Calculated properties

## monoclinic InGaAlAsSb₂ (space group Cm)
MACE-MPA-0 (machine-learned potential) results
bulk modulus: 50 GPa